With GGA-PBEsol, we obtain for W on Al's site in wurtzite AlN [P63mc] (charge +2, 1 unpaired electron) (remark: from a small supercell, whose images affect the defect strongly; the force constants are rough; sensitive to a small gap between the defect's levels) an on-site force constant of W (softest direction) of 24.7 eV/Å², an on-site force constant of W (intermediate direction) of 33.2 eV/Å² and an on-site force constant of W (stiffest direction) of 36.7 eV/Å².